Calculated properties

Q: What does HSE06 give for the $\mathrm{Li_{Ga}}$–$\mathrm{Li_{i}}$ center in wurtzite GaN (defect charge +1, total spin 1, approximate point group Cs)?
A: The total net spin on gallium atoms is -0.04 electrons, the total net spin on lithium atoms is 0.07 electrons and the total net spin on nitrogen atoms is 1.97 electrons.

Q: What does DLPNO-CCSD(T)/CBS//B3LYP-D4 plus ωB97M-V/SMD solvation give for aqueous Si-O scission with HF$_2$⁻ as the etching species (Si(OSiH$_3$)(OH)$_2$-OSiH$_3$ cluster for SiO$_2$) (associative pathway, 2 additional explicit waters, etchant concentration 1 mol/L) (remark: this method missed its lab check; in ωB97M-V/SMD it lies below a neighboring minimum, so is no barrier from that side)?
A: The relative Gibbs energy of TS2 (hydrogen transfer, 25 °C, separated reactants as zero) is 35.0 kJ mol⁻¹.

Task: estimate the HSE06 result for the $\mathrm{O_{As}}$–$\mathrm{Te_{As}}$ center in zincblende GaAs in F$\bar{4}$3m (charge +1, spin 1/2, about C1 symmetry, nucleus: Te with 4 Ga at 2.67 to 2.74 Å, part of the defect, 4.58 Å from the atom with the most spin) (remark: this charge is never the stable one; the isotropic part lacks core polarization; in a test radical the isotropic part was over 25% off the all-electron value).
Answer: principal component of the ¹²⁵Te A tensor smallest in absolute value 4.11 MHz, ¹²⁵Te hyperfine tensor eigenvalue middle in magnitude 6.30 MHz and ¹²⁵Te A$_{zz}$ (principal hyperfine value of largest magnitude) -20.6 MHz

Task: estimate the PBEsol result for Zn at an Al site of the [001] Σ5 (310) symmetric tilt grain boundary in θ-CuAl$_2$ (0.91 nm² per solute atom) (remark: not checked against measurements).
Answer: energy of the solute at its most stable segregation site minus that on a substitutional site in bulk CuAl$_2$ -0.24 eV

Task: estimate the r²SCAN result for Y in the Σ5 (001) twist grain boundary of BCC Mo (0.99 nm² per solute atom) (remark: this method missed its lab check).
Answer: E$_{seg}$ at the most favorable segregation site, relative to a substitutional site in bulk Mo (negative if bound) -1.25 eV

Task: estimate the HSE06 result for C on B's site next to a vacancy of N in h-BN in P63/mmc (at the measured lattice, charge +1, spin 1/2, about C2v symmetry, nucleus: B with 2 N at 1.42 to 1.47 Å, 2.66 Å from the atom with the most spin, mean of 2 alike) (remark: in a test radical the isotropic part was over 25% off the all-electron value).
Answer: isotropic component of the boron-11 hyperfine interaction 110 MHz and dipolar hyperfine coupling T of ¹¹B (A∥ = a$_{iso}$ + 2T) 8.35 MHz

Q: What does r²SCAN ΔSCF on r²SCAN+rVV10 geometries give for a B atom (in BCl2; bonded to 2 Cl, and to Si of the surface) of reacted BCl3 (split into BCl2 (on Si) and Cl (on Si)) on bare Si(111), with adatoms and rest atoms (2×2) (coverage 0.65 per nm²) (remark: not checked against measurements; the real surface's full reconstruction is left out; other products may be lower; less sure, as electrons probably drifted into a level that the hole pulls down)?
A: The B 1s binding energy shift relative to B bonded to 3 Cl in gas-phase BCl$_3$ is -4.25 eV and the final-state component ΔE$_{final}$ of the B 1s shift from B bonded to 3 Cl in BCl$_3$ gas is -2.94 eV.

Q: What does HSE06 ΔSCF on r²SCAN geometries give for a random atom in amorphous Ga-Zn oxide (Ga:Zn = 5:1) (defect-free) (remark: not checked against measurements; a learned potential made the glass)?
A: The Zn 2p BE shift vs. the defect-free film's Zn mean (average of the 3 sites with 5 O as bonded neighbors) is -0.15 eV.

Task: estimate the transition-state theory on r²SCAN+rVV10 result for a single nitrogen atom on the (100) face of platinum (remark: this method missed its lab check on barriers).
Answer: k$_{hop}$ per path along the easiest direction (T = 25 °C) 3.1e+07 s⁻¹, k$_{hop}$ per path along the easiest direction (T = 100 °C) 3.9e+08 s⁻¹, k$_{hop}$ per path along the easiest direction (T = 250 °C) 7e+09 s⁻¹ and k$_{hop}$ per path along the easiest direction (T = 400 °C) 3.5e+10 s⁻¹

Task: estimate the ωB97M-V//ωB97X-D3(BJ) result for the gas-phase abstraction Rh(acac)3 + CH3 → Rh(CH3C(O)CHC(CH2)O)(acac)2 + CH4 (acac: acetylacetonate) (remark: this method missed its lab check on transition metals' reaction enthalpies).
Answer: enthalpy change from reactants to products at 298 K -41.6 kJ mol⁻¹, ΔG$_{rxn}$ (100 °C, 1 bar) -42.8 kJ mol⁻¹, ΔG$_{rxn}$ (200 °C, 1 bar) -43.3 kJ mol⁻¹, ΔG$_{rxn}$ (300 °C, 1 bar) -43.8 kJ mol⁻¹ and ΔG$_{rxn}$ (400 °C, 1 bar) -44.4 kJ mol⁻¹

Task: estimate the r²SCAN result for HfO$_2$ + 6.25 at.% Gd (cation basis), orthorhombic Pbca, antipolar, with 1.56% of O sites empty to balance the dopant charge (ε$_{xx}$ = ε$_{yy}$ = +1% referred to the polar phase's (111) plane, this phase's own lowest-energy orientation, one SQS realization, Hf$_{30}$Gd$_2$O$_{63}$) (remark: not checked against measurements).
Answer: ΔE vs. polar Pca21 film -11.6 meV per formula unit

Q: What does r²SCAN give for an O atom (bonded to 1 Ga and 2 Zn; 1.50 Å from the defect) at interstitial H (charge -1; as a hydroxyl; nearest metals Zn at 2.5 Å, Zn at 2.5 Å, Zn at 2.6 Å, Zn at 2.6 Å and Zn at 2.9 Å) in a-GaZnO (Ga:Zn = 1:5) (remark: not checked against measurements; a learned potential made the glass; it may ionize in a larger cell; metals trap two of the electrons, and in HSE06 such forms are almost never as stable as charge +1; includes a lasting rearrangement of the glass; without the cell's charged background, about 0.2 eV higher per unit of positive charge; with the core hole its sign may differ)?
A: The initial-state O 1s core-level shift (CLS) from the mean O binding energy in the defect-free film is 0.02 eV and the ΔE$_B$(O 1s, initial state) with respect to the same site in the defect-free cell is 0.27 eV.